Computed values

crystal, space group, system, functional, remark, gallium-69 contact hyperfine constant [MHz], Ga-69 dipolar hyperfine constant A_dip (A∥ = A_iso + 2A_dip) [MHz]
wurtzite GaN, P63mc, "copper-for-gallium substitution, charge 0, spin 1, about Cs symmetry, nucleus: Ga with 4 N at 1.94 to 1.96 Å, 3.19 Å from the atom with the most spin, mean of 2 alike", PBEsol on HSE06 geometries, the isotropic part lacks core polarization, -17.9, 0.90